DFT results

Compound; Space group; System; Theory; Remark; Lowest-lying phonon scattering resonance frequency, phase-shift derived, sharp or broad [THz]
4H-SiC; P63mc; As on Si's site, 4H polytype, quasi-cubic (k) Si site, charge +1; HSE06 (partly with r²SCAN force constants) + T-matrix; "not checked against measurements; the defect's scattering is probably a little low; a charged defect's resonance can depend on the cell's size"; 7.4